Task: estimate the r2SCAN result for an excess nitrogen atom in a-TaC (in one cell, at the most stable site, with nearby atoms Ta 2.09, Ta 2.10, Ta 2.21, Ta 2.23, Ta 2.45 Å away) (remark: a most stable site has a host atom moved to another place, and a lower one may have been missed; a learned potential made the glass).
Answer: ν_min of the three N modes (host fixed) 453 1/cm, rigid-host ν_vib(N) for the middle of the three modes 519 1/cm and vibration frequency of the stiffest of the three nitrogen modes in a static host 552 1/cm